amorphous SiO2 with 4.1 OH per nm², Mo(CO)6 adsorbed on a full inhibitor layer of pivalic acid (bound by tBuCOOH + OH* → C5H9O2* + H2O; 2.8 per nm²), 1.45 nm² cell by r2SCAN+rVV10 (remark: one patch of a glass that a learned potential made; the slab has a lower form) -> shortest O–O distance between the molecule and the surface 2.96 Å, height of the precursor's Mo relative to the undisturbed layer's topmost non-H atom 1.3 Å, net Bader charge of the adsorbed molecule -0.03 e